Calculated properties

| Formula | Symmetry | System | Functional | Remark | Result |
|---|---|---|---|---|---|
| Sc₂HfTe₄ | No. 65 | - | PET-OMat-S (machine-learned potential) | - | lowest optical phonon at the zone centre (negative if imaginary) 42.91 cm⁻¹ |
| YRhCoP₂ | No. 119 | - | SevenNet-0 (machine-learned potential) | not the ground state | lowest optical phonon at the zone centre (negative if imaginary) 99.88 cm⁻¹ |
| orthorhombic ruthenium diboride | - | applied [001]–[100] shear of +0.75% | HISS | - | lowest optical phonon at the zone centre (negative if imaginary) 166.9 cm⁻¹ |
| NiSn | No. 194 | - | r²SCAN | - | lowest optical phonon at the zone centre (negative if imaginary) 135.4 cm⁻¹; resistivity from phonons at 300 K (in the basal plane) 5.122 μΩ cm; resistivity from phonons at 300 K (along c) 11.80 μΩ cm; electron-phonon coupling constant λ 0.284; electrons' mean free path at 300 K 14.55 nm |
| SnPbGe₂Si₈ | No. 1 | (010) in-plane biaxial strain of -1.2% | GGA-PBEsol | - | lowest optical phonon at the zone centre (negative if imaginary) 51.92 cm⁻¹ |
| Ca₂RhNi₂ | No. 71 | - | GGA-PBEsol | - | lowest optical phonon at the zone centre (negative if imaginary) 116.7 cm⁻¹; electron-phonon coupling constant λ 0.130; electrons' mean free path at 300 K 17.35 nm |
| Ge2In2Te5 | P-3m1 | - | r2SCAN+rVV10 | - | lowest optical phonon at the zone centre (negative if imaginary) 26.84 cm⁻¹ |
| SrAg₂GeSi | No. 107 | - | PET-OMat-S (machine-learned potential) | - | lowest optical phonon at the zone centre (negative if imaginary) 78.91 cm⁻¹ |
| LaScO3 | P21/m | - | PET-OMat-S (machine-learned potential) | - | lowest optical phonon at the zone centre (negative if imaginary) 101.8 cm⁻¹; mean lattice thermal conductivity at 300 K 3.742 W/(m K); mean lattice thermal conductivity at 300 K with a single isotope of each element 3.744 W/(m K) |
| V₃C₂ | No. 167 | - | MACE-MPA-0 (machine-learned potential) | - | lowest optical phonon at the zone centre (negative if imaginary) 172.9 cm⁻¹ |
| W₃Ge₂Si₄ | No. 21 | - | GGA-PBEsol | - | lowest optical phonon at the zone centre (negative if imaginary) 127.1 cm⁻¹ |
| Mg2C | Fm-3m | - | vdW-DF3-opt1 | - | lowest optical phonon at the zone centre (negative if imaginary) 375.3 cm⁻¹ |